With rVV10, we obtain for C4H10F4GeS2 (space group P21/c) (at 6 GPa) (remark: doubtful) a hole conductivity effective mass (directional harmonic mean) of 6.627 m₀.
Calculations on Ti3Cu4 (space group I4/mmm) (-0.75% uniaxial strain along [110]) with EAM (force field) (remark: doubtful: it relaxed to a cell whose proportions differ from the given one's by over 8%) yield an E(ε) − E(0) of 0.253 meV per atom and a uniaxial tensile stress (negative in compression) of -0.764 GPa.
Calculations on GeSiO4 (space group Cmmm) with DFT (PBEsol) yield a heat of formation of -2.28 eV per atom.
Calculations on O6 Ta1 Ti1 V1 (space group P42nm) with r2SCAN meta-GGA yield a highest spin magnetic moment among all atomic sites of 1.769 μ_B.
With r2SCAN meta-GGA, we obtain for MoWCo4Ni2 (space group Cmmm) (+2.4% biaxial strain in the (010) plane) a lattice parameter along the a axis of 5.225 Å, a lattice parameter b of 6.797 Å, a lattice constant c of 5.226 Å, a crystallographic density D_x of 11.32 g cm⁻³, an average distance from each atom to its closest neighbor of 2.510 Å and a shortest center-to-vertex distance in the Mo coordination polyhedron of 2.510 Å.
With LDA (VWN), we obtain for Ti7Te (space group Fm-3m) (at 12 GPa) a theoretical electronic band gap of 0.00 eV.
With TM, we obtain for orthorhombic tridymite (SiO2) (space group C2221) (+0.8% biaxial strain in the (010) plane) an E(ε) − E(0) of -0.045 meV per atom and an avg. in-plane stress (+ = tension) of 0.293 GPa.
Calculations on AgNiS2 (space group P63/mmc) (+2.25% biaxial strain in the (0001) plane) with PBEsol+SOC yield a DOS within ~0.2 eV of E_F of 0.685 states/eV per atom.
With DFT (PBEsol), we obtain for Ca4 Mg1 Se5 (space group R-3m) a volume of 24.3 Å³/atom.
Calculations on Al2 O6 Zn3 (space group R3m) with r2SCAN meta-GGA yield a B_0 of 185 GPa.
Calculations on Ta5V3N6 (space group C2/m) with r2SCAN+SOC yield a volume of 10.9 Å³/atom.
Calculations on C6H14N4O4Te2 (space group P-1) (at 1 GPa) with rVV10 (remark: without LO-TO splitting) yield a top zone-centre optical mode of 3414 cm-1.